Computed values

compound, space group, case, functional, remark, result
hexagonal La3RuIn, P63/mmc, "(10-10) face, film 13.0 angstroms in thickness", r2SCAN+rVV10, -, density of states within about 0.2 eV of the Fermi energy 0.728 states/eV per atom
tetragonal Cs4RhO4, I4/m, "(100) face, film 12.9 angstroms in thickness", r2SCAN, not the ground state, electron affinity 0.99 eV
orthorhombic AgInSe2, -, "(010) face, film 17.1 angstroms in thickness", TASK, -, electron affinity 4.14 eV
orthorhombic GaAlNAs, P2221, -, TM, -, calculated energy gap 0.00 eV
rhombohedral Cd3Zn2Se2Te3, R3m, "(11-20) face, film 8.7 angstroms in thickness", HSE06, -, calculated direct band gap 2.241 eV
Cu4Ga3AlO8, P-3m1, "N substituting for O (site 1 of 4), 3.12% N", r2SCAN, -, lattice parameter a 2.940 angstrom; cell length c 22.78 angstrom; average distance from the impurity site to the 4 nearest atoms 1.902 angstrom; volumetric strain based on volume per atom 0.197 %
Sc3Zn2Ga, P-3m1, "Ti substituting for Sc (8-fold site), 1 in 18", r2SCAN, -, lattice parameter a 4.694 angstrom; cell length c 5.756 angstrom; average distance from the impurity site to the 8 nearest atoms 2.767 angstrom; volumetric strain based on volume per atom -1.090 %
TiMo3, Immm, -, r2SCAN+SOC, -, density of states within about 0.4 eV of the Fermi energy 0.668 states/eV per atom
Ti8SiC3, R-3m, "Zr substituting for Ti (3-fold site), 1 in 16", r2SCAN+SOC, -, substitutional energy -0.43 eV
Zr2Ti2GeSi, P4mm, "Ga substituting for Si, 1 in 4", r2SCAN, -, lattice parameter a 3.822 angstrom; cell length c 7.386 angstrom; average distance from the impurity site to the 9 nearest atoms 2.773 angstrom; volumetric strain based on volume per atom 0.611 %
triclinic MgPb5S2Se4, P-1, -, PBEsol, -, lattice parameter a 4.196 angstrom; cell length b 8.427 angstrom; cell length c 9.451 angstrom
cubic RuSn, Pm-3m, "(110) face, film 13.6 angstroms in thickness", optB88-vdW, doubtful: it includes the strain energy of another functional's geometry, surface formation energy 0.88 J/m²
monoclinic SrP2, P21/c, "(001) face, film 8.9 angstroms in thickness", HSE06, doubtful: it includes the strain energy of another functional's geometry, surface formation energy 0.67 J/m²
triclinic CdZn7S6Se2, P1, "neutral S vacancy (V_S) (site 1 of 6), 32 atoms per supercell", r2SCAN, -, mean outward displacement of first-shell atoms from the defect site -0.133 angstrom; maximum host-atom displacement 0.966 angstrom
Y3FeAg, P21/m, "(010) surface, 7.6 Å film", HSE06, -, work function φ 2.67 eV
BaCrO4, Cmcm, "(001) surface, 4.0 Å film", PBEsol, -, ionization energy 6.69 eV
rhombohedral Ca4RhAg3, R-3m, "(10-10) face, film 7.3 angstroms in thickness", r2SCAN, doubtful, density of states within about 0.2 eV of the Fermi energy 0.363 states/eV per atom
rhombohedral IrRh2Pt, R-3m, "(11-20) face, film 4.1 angstroms in thickness", vdW-DF-cx, -, calculated energy gap 0.00 eV
delafossite AgAlO2, R-3m, "Cd substituting for Ag, 1 in 7", HSE06, doubtful: it includes the strain energy of another functional's geometry, substitutional energy 0.69 eV
trigonal RhCo2Ni, P3m1, "(11-20) face, film 3.8 angstroms in thickness", r2SCAN, -, magnetization M 1.44 μ_B/atom
In3Ga2P5, I-4m2, -, PET-OMAD-S (machine-learned potential), -, bulk elastic modulus 70 GPa
MgLa2IrRh2Ga4, I212121, -, PET-OMAD-S (machine-learned potential), -, E_f -0.66 eV per atom
tetragonal ZrPd2Cu, I4/mmm, "(100) face, film 7.9 angstroms in thickness", r2SCAN, -, density of states within about 0.2 eV of the Fermi energy 0.885 states/eV per atom
xenotime-type DyAsO4, -, "(110) face, film 5.0 angstroms in thickness", PBEsol, -, magnetization M 0.83 μ_B/atom